First-principles data

| compound | space group | system | method | result |
|---|---|---|---|---|
| MgNiSi | P4122 | no spin | r2SCAN | volume 13.4 A^3/atom |
| Ge₂Sr | No. 62 | - | HSE06 | calculated minimum vertical gap between the valence and conduction bands 0.97 eV |